| compound | symmetry | theory | result |
|---|---|---|---|
| Fr3EuF6 | R-3m | DFT (r2SCAN) | ΔE_hull 0.0 meV atom⁻¹; theoretical density 5.70 g/cm^3; DFT+SOC formation energy -3.295 eV per atom |
| AcAgSeS | R3̄m | r2SCAN+rVV10 | average atomic basin volume of silver from Bader analysis 22.8 Å^3; average atomic basin volume of actinium from Bader analysis 24.6 Å^3; average atomic basin volume of selenium from Bader analysis 30.5 Å^3; average atomic basin volume of sulfur from Bader analysis 30.2 Å^3 |
| Na₂Cu₂ThS₄ | C2/m | DFT (r2SCAN) | hole effective mass along [010] 0.45 mₑ; m_h at 6° to [100] 5.1 mₑ; hole effective mass at 6 degrees from the direction perpendicular to the ab plane 28 mₑ |
| Gd₅In₃ | I4/mcm | DFT (r2SCAN) | largest sphere-integrated spin magnetic moment 7.41 μ_B; energy by which the best altermagnetic configuration is favored over the best non-altermagnetic one -45 meV per magnetic atom |
| LaScRuO₆ | P312 | DFT (r2SCAN) | unscreened Drude plasma frequency ħω_p 0.99 eV; minimum unscreened plasma energy over polarizations 0.73 eV; lowest plasmon excitation energy 0.86 eV; width of the transparency window above the plasmon 0.53 eV; solar energy absorption of an opaque layer 75 %; visible light transmittance of a 10 nm film 57 % |
| CsK₂HgBr₅ | Immm | r2SCAN+rVV10 | m*_DOS (electrons) 0.62 mₑ; effective density of states in the conduction band at room temperature 1.2e+19 cm^-3; energy of the next conduction band above the lowest one 2.80 eV; m_h* 1.1 mₑ; hole DOS effective mass 2.9 mₑ; N_v at room temperature 1.2e+20 cm^-3 |
| La₂Ir₂AsPO₂ | P4mm | DFT (r2SCAN) | unscreened Drude plasma frequency ħω_p 3.18 eV; minimum unscreened plasma energy over polarizations 0.67 eV; lowest plasmon excitation energy 4.35 eV; width of the transparency window above the plasmon 0.00 eV; solar energy absorption of an opaque layer 64 %; visible light transmittance of a 10 nm film 46 % |
| Cr₃FeP₄ | Pm | DFT (r2SCAN) | elastic tensor component C44 79.5 GPa; elastic tensor component C55 149 GPa; elastic tensor component C66 130 GPa; elastic tensor component C15 3.2 GPa; elastic tensor component C25 -3.8 GPa; elastic tensor component C35 -0.7 GPa |